crystal & case & method & remark & result \\
\hline
gaseous CaBr & name: calcium monobromide & G0W0@ωB97X-D3(BJ)//ωB97X-D3(BJ) & not checked against measurements & binding energy of occupied level 1 (counted from the highest, with levels of like energy grouped) 6.3 eV; binding energy of occupied level 2 (counted from the highest, with levels of like energy grouped) 9.9 eV; binding energy of occupied level 3 (counted from the highest, with levels of like energy grouped) 10.7 eV; binding energy of occupied level 4 (counted from the highest, with levels of like energy grouped) 22.3 eV \\
gaseous Mo(C2H4)(CO)4 & name: tetracarbonyl(ethylene)molybdenum & G0W0@ωB97X-D3(BJ)//ωB97X-D3(BJ) & not checked against measurements & binding energy of occupied level 1 (counted from the highest, with levels of like energy grouped) 7.8 eV; binding energy of occupied level 2 (counted from the highest, with levels of like energy grouped) 8.0 eV; binding energy of occupied level 3 (counted from the highest, with levels of like energy grouped) 8.4 eV; binding energy of occupied level 4 (counted from the highest, with levels of like energy grouped) 11.1 eV; binding energy of occupied level 5 (counted from the highest, with levels of like energy grouped) 13.5 eV; binding energy of occupied level 6 (counted from the highest, with levels of like energy grouped) 13.6 eV \\
gaseous Zn(NEt2) & name: (diethylamido)zinc & G0W0@ωB97X-D3(BJ)//ωB97X-D3(BJ) & not checked against measurements & binding energy of occupied level 1 (counted from the highest, with levels of like energy grouped) 7.6 eV; binding energy of occupied level 2 (counted from the highest, with levels of like energy grouped) 7.7 eV; binding energy of occupied level 3 (counted from the highest, with levels of like energy grouped) 10.9 eV; binding energy of occupied level 4 (counted from the highest, with levels of like energy grouped) 11.5 eV; binding energy of occupied level 5 (counted from the highest, with levels of like energy grouped) 12.0 eV; binding energy of occupied level 6 (counted from the highest, with levels of like energy grouped) 12.2 eV \\
gaseous Zn(MeCp) & name: (methylcyclopentadienyl)zinc & G0W0@ωB97X-D3(BJ)//ωB97X-D3(BJ) & not checked against measurements & binding energy of occupied level 1 (counted from the highest, with levels of like energy grouped) 7.7 eV; binding energy of occupied level 2 (counted from the highest, with levels of like energy grouped) 8.3 eV; binding energy of occupied level 3 (counted from the highest, with levels of like energy grouped) 8.5 eV; binding energy of occupied level 4 (counted from the highest, with levels of like energy grouped) 12.4 eV; binding energy of occupied level 5 (counted from the highest, with levels of like energy grouped) 12.7 eV; binding energy of occupied level 6 (counted from the highest, with levels of like energy grouped) 13.4 eV \\
gaseous Hf(MeCp)(NMe2) & name: (dimethylamido)(methylcyclopentadienyl)hafnium & G0W0@ωB97X-D3(BJ)//ωB97X-D3(BJ) & not checked against measurements; a ground state's spin is unsure; spin-contaminated & binding energy of occupied level 1 (counted from the highest, with levels of like energy grouped) 5.8 eV; binding energy of occupied level 2 (counted from the highest, with levels of like energy grouped) 8.0 eV; binding energy of occupied level 3 (counted from the highest, with levels of like energy grouped) 8.8 eV; binding energy of occupied level 4 (counted from the highest, with levels of like energy grouped) 9.1 eV; binding energy of occupied level 5 (counted from the highest, with levels of like energy grouped) 10.8 eV; binding energy of occupied level 6 (counted from the highest, with levels of like energy grouped) 12.6 eV \\
gaseous TeH & name: tellurium monohydride & G0W0@ωB97X-D3(BJ)//ωB97X-D3(BJ) & not checked against measurements & binding energy of occupied level 1 (counted from the highest, with levels of like energy grouped) 8.6 eV; binding energy of occupied level 2 (counted from the highest, with levels of like energy grouped) 9.0 eV; binding energy of occupied level 3 (counted from the highest, with levels of like energy grouped) 10.1 eV; binding energy of occupied level 4 (counted from the highest, with levels of like energy grouped) 12.4 eV; binding energy of occupied level 5 (counted from the highest, with levels of like energy grouped) 12.8 eV; binding energy of occupied level 6 (counted from the highest, with levels of like energy grouped) 19.2 eV \\
gaseous Hf(NMe2)2(OEt) & name: bis(dimethylamido)(ethoxo)hafnium & G0W0@ωB97X-D3(BJ)//ωB97X-D3(BJ) & not checked against measurements & binding energy of occupied level 1 (counted from the highest, with levels of like energy grouped) 5.7 eV; binding energy of occupied level 2 (counted from the highest, with levels of like energy grouped) 8.1 eV; binding energy of occupied level 3 (counted from the highest, with levels of like energy grouped) 8.4 eV; binding energy of occupied level 4 (counted from the highest, with levels of like energy grouped) 10.1 eV; binding energy of occupied level 5 (counted from the highest, with levels of like energy grouped) 10.4 eV; binding energy of occupied level 6 (counted from the highest, with levels of like energy grouped) 11.3 eV \\
gaseous IrCp(thf) & name: (cyclopentadienyl)(tetrahydrofuran)iridium & G0W0@ωB97X-D3(BJ)//ωB97X-D3(BJ) & not checked against measurements; a ground state's spin is unsure & binding energy of occupied level 1 (counted from the highest, with levels of like energy grouped) 5.4 eV; binding energy of occupied level 2 (counted from the highest, with levels of like energy grouped) 5.8 eV; binding energy of occupied level 3 (counted from the highest, with levels of like energy grouped) 6.3 eV; binding energy of occupied level 4 (counted from the highest, with levels of like energy grouped) 6.5 eV; binding energy of occupied level 5 (counted from the highest, with levels of like energy grouped) 6.9 eV; binding energy of occupied level 6 (counted from the highest, with levels of like energy grouped) 7.1 eV \\
gaseous Mo(NtBu)2H2 & name: bis(tert-butylimido)dihydridomolybdenum & G0W0@ωB97X-D3(BJ)//ωB97X-D3(BJ) & not checked against measurements & binding energy of occupied level 1 (counted from the highest, with levels of like energy grouped) 9.2 eV; binding energy of occupied level 2 (counted from the highest, with levels of like energy grouped) 9.2 eV; binding energy of occupied level 3 (counted from the highest, with levels of like energy grouped) 10.3 eV; binding energy of occupied level 4 (counted from the highest, with levels of like energy grouped) 10.5 eV; binding energy of occupied level 5 (counted from the highest, with levels of like energy grouped) 10.9 eV; binding energy of occupied level 6 (counted from the highest, with levels of like energy grouped) 11.4 eV \\
gaseous Mo(C6H6)(CO)3 & name: (benzene)tricarbonylmolybdenum & G0W0@ωB97X-D3(BJ)//ωB97X-D3(BJ) & not checked against measurements & binding energy of occupied level 1 (counted from the highest, with levels of like energy grouped) 7.4 eV; binding energy of occupied level 2 (counted from the highest, with levels of like energy grouped) 11.0 eV; binding energy of occupied level 3 (counted from the highest, with levels of like energy grouped) 13.2 eV; binding energy of occupied level 4 (counted from the highest, with levels of like energy grouped) 13.7 eV; binding energy of occupied level 5 (counted from the highest, with levels of like energy grouped) 14.5 eV; binding energy of occupied level 6 (counted from the highest, with levels of like energy grouped) 14.8 eV \\
gaseous MnH(CO)5 & name: pentacarbonylhydridomanganese & G0W0@ωB97X-D3(BJ)//ωB97X-D3(BJ) & not checked against measurements & binding energy of occupied level 1 (counted from the highest, with levels of like energy grouped) 8.7 eV; binding energy of occupied level 2 (counted from the highest, with levels of like energy grouped) 9.1 eV; binding energy of occupied level 3 (counted from the highest, with levels of like energy grouped) 10.6 eV; binding energy of occupied level 4 (counted from the highest, with levels of like energy grouped) 14.5 eV; binding energy of occupied level 5 (counted from the highest, with levels of like energy grouped) 14.9 eV; binding energy of occupied level 6 (counted from the highest, with levels of like energy grouped) 15.0 eV \\
gaseous Hf(NMe2)3(O2CH) & name: tris(dimethylamido)(formato)hafnium & G0W0@ωB97X-D3(BJ)//ωB97X-D3(BJ) & not checked against measurements & binding energy of occupied level 1 (counted from the highest, with levels of like energy grouped) 8.1 eV; binding energy of occupied level 2 (counted from the highest, with levels of like energy grouped) 8.4 eV; binding energy of occupied level 3 (counted from the highest, with levels of like energy grouped) 10.7 eV; binding energy of occupied level 4 (counted from the highest, with levels of like energy grouped) 11.1 eV; binding energy of occupied level 5 (counted from the highest, with levels of like energy grouped) 11.6 eV; binding energy of occupied level 6 (counted from the highest, with levels of like energy grouped) 12.2 eV \\
gaseous NMe2 & name: dimethylaminyl radical & G0W0@ωB97X-D3(BJ)//ωB97X-D3(BJ) & not checked against measurements & binding energy of occupied level 1 (counted from the highest, with levels of like energy grouped) 9.9 eV; binding energy of occupied level 2 (counted from the highest, with levels of like energy grouped) 10.6 eV; binding energy of occupied level 3 (counted from the highest, with levels of like energy grouped) 13.5 eV; binding energy of occupied level 4 (counted from the highest, with levels of like energy grouped) 14.0 eV; binding energy of occupied level 5 (counted from the highest, with levels of like energy grouped) 14.3 eV; binding energy of occupied level 6 (counted from the highest, with levels of like energy grouped) 15.3 eV \\
gaseous AsH(vinyl) & name: hydrido(vinyl)arsenic & G0W0@ωB97X-D3(BJ)//ωB97X-D3(BJ) & not checked against measurements & binding energy of occupied level 1 (counted from the highest, with levels of like energy grouped) 8.3 eV; binding energy of occupied level 2 (counted from the highest, with levels of like energy grouped) 10.2 eV; binding energy of occupied level 3 (counted from the highest, with levels of like energy grouped) 10.5 eV; binding energy of occupied level 4 (counted from the highest, with levels of like energy grouped) 10.7 eV; binding energy of occupied level 5 (counted from the highest, with levels of like energy grouped) 11.3 eV; binding energy of occupied level 6 (counted from the highest, with levels of like energy grouped) 12.2 eV \\
gaseous CBrI & name: bromoiodomethylene & G0W0@ωB97X-D3(BJ)//ωB97X-D3(BJ) & - & binding energy of occupied level 1 (counted from the highest, with levels of like energy grouped) 9.2 eV; binding energy of occupied level 2 (counted from the highest, with levels of like energy grouped) 10.2 eV; binding energy of occupied level 3 (counted from the highest, with levels of like energy grouped) 10.5 eV; binding energy of occupied level 4 (counted from the highest, with levels of like energy grouped) 12.6 eV; binding energy of occupied level 5 (counted from the highest, with levels of like energy grouped) 12.8 eV; binding energy of occupied level 6 (counted from the highest, with levels of like energy grouped) 13.8 eV \\
gaseous CoMe(CO)3 & name: tricarbonyl(methyl)cobalt & G0W0@ωB97X-D3(BJ)//ωB97X-D3(BJ) & not checked against measurements; a ground state's spin is unsure & binding energy of occupied level 1 (counted from the highest, with levels of like energy grouped) 7.7 eV; binding energy of occupied level 2 (counted from the highest, with levels of like energy grouped) 8.2 eV; binding energy of occupied level 3 (counted from the highest, with levels of like energy grouped) 8.4 eV; binding energy of occupied level 4 (counted from the highest, with levels of like energy grouped) 9.5 eV; binding energy of occupied level 5 (counted from the highest, with levels of like energy grouped) 9.8 eV; binding energy of occupied level 6 (counted from the highest, with levels of like energy grouped) 13.1 eV \\
gaseous InF2 & name: indium difluoride & G0W0@ωB97X-D3(BJ)//ωB97X-D3(BJ) & not checked against measurements & binding energy of occupied level 1 (counted from the highest, with levels of like energy grouped) 10.1 eV; binding energy of occupied level 2 (counted from the highest, with levels of like energy grouped) 13.6 eV; binding energy of occupied level 3 (counted from the highest, with levels of like energy grouped) 13.9 eV; binding energy of occupied level 4 (counted from the highest, with levels of like energy grouped) 14.5 eV; binding energy of occupied level 5 (counted from the highest, with levels of like energy grouped) 15.2 eV; binding energy of occupied level 6 (counted from the highest, with levels of like energy grouped) 15.9 eV \\
gaseous NiCpH & name: (cyclopentadienyl)hydridonickel & G0W0@ωB97X-D3(BJ)//ωB97X-D3(BJ) & not checked against measurements & binding energy of occupied level 1 (counted from the highest, with levels of like energy grouped) 8.5 eV; binding energy of occupied level 2 (counted from the highest, with levels of like energy grouped) 8.7 eV; binding energy of occupied level 3 (counted from the highest, with levels of like energy grouped) 9.3 eV; binding energy of occupied level 4 (counted from the highest, with levels of like energy grouped) 9.5 eV; binding energy of occupied level 5 (counted from the highest, with levels of like energy grouped) 9.8 eV; binding energy of occupied level 6 (counted from the highest, with levels of like energy grouped) 10.0 eV \\
gaseous In(OSiH3) & name: (siloxo)indium & G0W0@ωB97X-D3(BJ)//ωB97X-D3(BJ) & - & binding energy of occupied level 1 (counted from the highest, with levels of like energy grouped) 9.8 eV \\
gaseous NbMe & name: methylniobium & G0W0@ωB97X-D3(BJ)//ωB97X-D3(BJ) & not checked against measurements & binding energy of occupied level 1 (counted from the highest, with levels of like energy grouped) 6.8 eV; binding energy of occupied level 2 (counted from the highest, with levels of like energy grouped) 6.8 eV; binding energy of occupied level 3 (counted from the highest, with levels of like energy grouped) 7.2 eV; binding energy of occupied level 4 (counted from the highest, with levels of like energy grouped) 9.3 eV; binding energy of occupied level 5 (counted from the highest, with levels of like energy grouped) 9.6 eV; binding energy of occupied level 6 (counted from the highest, with levels of like energy grouped) 13.3 eV \\
gaseous TiOBr2 & name: dibromooxotitanium & G0W0@ωB97X-D3(BJ)//ωB97X-D3(BJ) & not checked against measurements & binding energy of occupied level 1 (counted from the highest, with levels of like energy grouped) 11.0 eV; binding energy of occupied level 2 (counted from the highest, with levels of like energy grouped) 11.4 eV; binding energy of occupied level 3 (counted from the highest, with levels of like energy grouped) 11.5 eV; binding energy of occupied level 4 (counted from the highest, with levels of like energy grouped) 11.9 eV; binding energy of occupied level 5 (counted from the highest, with levels of like energy grouped) 12.8 eV; binding energy of occupied level 6 (counted from the highest, with levels of like energy grouped) 13.5 eV \\
gaseous In(SiH3) & name: (silyl)indium & G0W0@ωB97X-D3(BJ)//ωB97X-D3(BJ) & - & binding energy of occupied level 1 (counted from the highest, with levels of like energy grouped) 7.5 eV \\
gaseous Mn(O2CH)2 & name: bis(formato)manganese & G0W0@ωB97X-D3(BJ)//ωB97X-D3(BJ) & not checked against measurements & binding energy of occupied level 1 (counted from the highest, with levels of like energy grouped) 10.7 eV; binding energy of occupied level 2 (counted from the highest, with levels of like energy grouped) 11.6 eV; binding energy of occupied level 3 (counted from the highest, with levels of like energy grouped) 11.8 eV; binding energy of occupied level 4 (counted from the highest, with levels of like energy grouped) 11.9 eV; binding energy of occupied level 5 (counted from the highest, with levels of like energy grouped) 12.1 eV; binding energy of occupied level 6 (counted from the highest, with levels of like energy grouped) 12.2 eV \\
gaseous GaMe(Me-amd) & name: (N,N'-dimethylacetamidinato)(methyl)gallium & G0W0@ωB97X-D3(BJ)//ωB97X-D3(BJ) & not checked against measurements & binding energy of occupied level 1 (counted from the highest, with levels of like energy grouped) 6.5 eV; binding energy of occupied level 2 (counted from the highest, with levels of like energy grouped) 8.1 eV; binding energy of occupied level 3 (counted from the highest, with levels of like energy grouped) 9.4 eV; binding energy of occupied level 4 (counted from the highest, with levels of like energy grouped) 9.8 eV; binding energy of occupied level 5 (counted from the highest, with levels of like energy grouped) 10.9 eV; binding energy of occupied level 6 (counted from the highest, with levels of like energy grouped) 11.8 eV \\